Calculated properties

1. silicon carbide (SiC) (P3m1, #156), point defect Be_Si (site 1 of 5), 20% Be-doped: rMS-RPBEl power reflection coefficient at 589 nm 26.02 %, real refractive index (589 nm) 1.480, absorption index k at 589 nm 1.361, real refractive index (193 nm) 3.336, absorption index k at 193 nm 1.239
2. (001)-oriented VRb₂Se₅ surface (C2, #5), 4.9 Å thin film: HISS (remark: not the ground state) net spin moment 0.12 μB per atom
3. KIrS2 (P-3m1), (11-20) surface, 14.7 Å film: optB88-vdW electron affinity (EA) 3.04 eV
4. Sc₃MgO (Pm-3m, #221), neutral point defect V_O, supercell of 40 atoms: HSE06 density of states N(E) averaged over approximately EF ± 0.4 eV 0.534 states/eV per atom
5. Ag₃Pt (Pm-3m, #221), point defect Zn_Pt, 1 out of 8: optB88-vdW density of states N(E) averaged over approximately EF ± 0.4 eV 0.274 states/eV per atom
6. Sn₄GaAg₃Ba₂ (P-4m2, #115), point defect In_Ag (4-fold site), 1 out of 12: r2SCAN+SOC density of states N(E) averaged over approximately EF ± 0.4 eV 0.358 states/eV per atom
7. Ti2Co2Pd (P4/mbm), (100) surface, 10.1 Å film: PBEsol density of states N(E) averaged over approximately EF ± 0.2 eV 1.005 states/eV per atom
8. BiSn₅Cu₅Au (P1, #1), neutral point defect V_Sn (site 1 of 5), supercell of 24 atoms: AM05 density of states N(E) averaged over approximately EF ± 0.4 eV 0.376 states/eV per atom
9. Pd₃Co₅ (I4/mmm, #139), point defect Zn_Co (next to 8 Co and 4 Pd), 1 out of 20: LDA (remark: doubtful: it includes the strain energy of another functional's geometry) substitutional energy -0.72 eV
10. Yb₂CN₂O₂ (P-3m1, #164), point defect Si_C, 1 out of 4: r2SCAN density of states N(E) averaged over approximately EF ± 0.4 eV 2.797 states/eV per atom
11. Ga₂ZnMgSr (I-4m2, #119), point defect Ge_Ga, 1 out of 10: HSE06 substitutional energy -0.36 eV
12. (11-20)-oriented Al₂Ta₄CN surface (P-3m1, #164), 7.5 Å thin film: r2SCAN+SOC workfunction 3.80 eV
13. PbPt₅Si (P4/mmm, #123), neutral point defect Pbᵢ, 28-atom cell, μi = μi(pure element): r2SCAN ΔEf 4.18 eV
14. (100)-oriented Sn₂Pb₃S₃Se₂ surface (I4mm, #107), 8.4 Å thin film: r2SCAN electron affinity (EA) 3.48 eV
15. (110)-oriented AgAuSc surface (P4/mmm, #123), 5.0 Å thin film: r2SCAN+SOC workfunction 3.91 eV
16. In₇TlTe₄ (Cm, #8): PET-OMAD-S (machine-learned potential) polycrystalline transverse sound velocity 1.232 km/s, ΘD (elastic) 131.8 K